Simulation summary

ordered NbAs0.5P0.5 (Pc), point defect W_Nb (site 2 of 2), 1/16 substitution by r2SCAN => a 4.798 Å, cell parameter along the b axis 4.797 Å, lattice parameter c 6.262 Å, mean dopant–neighbour distance over the 6 closest atoms 2.554 Å, ΔV_atom/V_atom -0.646 %
CaZn2Sb2 (P-3m1), (11-20) surface, 8.7 Å film by LDA => E_vac − E_VBM 4.15 eV
NiAs-type MgTe (P63/mmc), (10-10) facet, 14.5 Å thick layer by HSE06 => CBM depth below vacuum 4.19 eV
AuCrS2 (R-3m), neutral point defect O_i, 28 atoms per supercell by r2SCAN => M_tot per cell 21 μB, maximum atom-resolved spin moment 3.050 μB